When an In atom (bonded to 5 O; 2.75 Å from the defect) at an O vacancy holding two H (charge 0; as two H on metals; the missing O was bonded to 2 In and 2 Zn; nearest metals In at 1.9 Å, In at 2.2 Å, Zn at 2.3 Å, Zn at 2.3 Å and Ga at 3.4 Å) in low-density amorphous InGaZnO4 (5.24 g/cm³) is calculated with r²SCAN (remark: such values missed their lab check, which had only other elements; a learned potential made the glass), the ¹¹⁵In quadrupolar coupling constant C_Q is 259 MHz and the quadrupole asymmetry parameter η is 0.27.